Calculated properties

Compound & Space group & System & Method & Remark & Formation energy [eV per atom] & measured \\
\hline
Re4S3Se3Te2 & Pm & - & PBE+D3(BJ) & - & -0.21 & - \\
rhombohedral TiAl$_2$SrO$_6$ & R32 & - & SevenNet-l3i5 (machine-learned potential) & - & -2.79 & - \\
monoclinic Ti$_2$SrBaO$_6$ & Pm & - & PBE & - & -3.13 & - \\
hexagonal TiZrN$_2$ & P$\bar{6}$m2 & relaxed from P$\bar{6}$m2 & SCAN & doubtful: it includes the strain energy of another functional's geometry & -1.82 & - \\
SrAl2HfO6 & P4/mmm & - & revTPSS & doubtful: it includes the strain energy of another functional's geometry & -3.01 & - \\
cubic AlMoWCu & F$\bar{4}$3m & - & r2SCAN & doubtful: it includes the strain energy of another functional's geometry & 0.15 & - \\
monoclinic SMoO$_6$ & P2$_1$/m & - & PBEsol & - & -1.23 & - \\
monoclinic Mo$_2$W$_2$S$_7$Se & Cm & - & rev-vdW-DF2 & doubtful: it includes the strain energy of another functional's geometry & -0.98 & - \\
orthorhombic perovskite YLaO$_3$ & - & Pnma symmetry before optimization & PBE & - & -3.51 & - \\
rhombohedral Nb$_2$LiCsS$_6$ & R32 & - & MACE-MPA-0 (machine-learned potential) & - & -0.81 & - \\
tetragonal RuTiLa$_2$O$_6$ & P4/mmm & - & PBEsol & - & -2.77 & - \\
monoclinic Sn$_2$Ga$_2$Ni$_3$ & Cm & - & PW91 & doubtful: it includes the strain energy of another functional's geometry & -0.25 & - \\
tetragonal Sn$_4$As & I4/mmm & - & PBE & - & 0.09 & - \\
hexagonal Ni$_2$SSe & P$\bar{6}$m2 & - & PBE & - & -0.24 & - \\
AuScF4 & R-3m & - & SevenNet-l3i5 (machine-learned potential) & - & -2.65 & - \\
trigonal Al$_2$Zr$_4$CN & P$\bar{3}$m1 & - & PET-OMat-S (machine-learned potential) & - & -0.91 & - \\
orthorhombic Ni$_9$Pt$_2$Mn & Cmmm & - & PBE & - & -0.08 & - \\
monoclinic Ga$_4$P$_3$As & Cm & - & PET-OMAD-S (machine-learned potential) & - & -0.38 & - \\
monoclinic SnGe$_3$S$_4$ & Pm & - & SevenNet-l3i5 (machine-learned potential) & doubtful: it includes the strain energy of another functional's geometry & -0.30 & - \\
GaScN2 & Cm & - & PBE & - & -0.98 & - \\
cubic SnRbI$_3$ & - & - & PBE & - & -1.01 & - \\
CrWHfN3 & P3m1 & - & r2SCAN & not the ground state; doubtful: it includes the strain energy of another functional's geometry & -0.85 & - \\
orthorhombic Ni$_2$Pt$_3$MnPd$_2$ & Cmmm & - & PBEsol & - & -0.10 & - \\
monoclinic ZnMnS$_2$ & Cm & - & RPBE & doubtful: it includes the strain energy of another functional's geometry & -0.70 & - \\
orthorhombic HfGeSi$_2$O$_8$ & Immm & - & RPBE & - & -2.28 & - \\
GeSb2Se4 & R3m & - & PET-OMAD-S (machine-learned potential) & doubtful: it includes the strain energy of another functional's geometry & -0.23 & - \\
rhombohedral Hg$_2$AsI & R3m & - & PW91 & - & -0.31 & - \\
Cd4STe3 & Pmm2 & - & SevenNet-l3i5 (machine-learned potential) & - & -0.50 & - \\
orthorhombic Sn$_4$SSe$_3$ & Pmm2 & - & LDA & doubtful: it includes the strain energy of another functional's geometry & -0.43 & - \\
Y2ScAlO6 & P4/mmm & - & MACE-MPA-0 (machine-learned potential) & - & -3.26 & - \\
ferroelectric NbLiO$_3$ & - & initial symmetry: Cc (No. 9) & PBE & - & -2.56 & formation enthalpy -1365.2 kJ/mol (hexagonal, 298 K) \\
monoclinic VMo$_2$WTe$_8$ & Pm & - & r2SCAN+D3(BJ) & - & -0.26 & - \\